Computed values

- Al3Ca2Sn (R-3m): RPA on RPBE's orbitals, for r2SCAN's lowest face surface energy by the RPA 0.84 J/m²
- Zr5NiGe3 (P63/mcm), (0001) surface, no spin: r2SCAN meta-GGA surface energy 1.72 J/m²